| Formula | Symmetry | Method | Cell volume per atom [Å³ per atom] |
|---|---|---|---|
| LuLaTa2O8 | No. 3 | SevenNet-l3i5 (machine-learned potential) | 13.3 |
| wurtzite AlP | No. 186 | SevenNet-l3i5 (machine-learned potential) | 20.9 |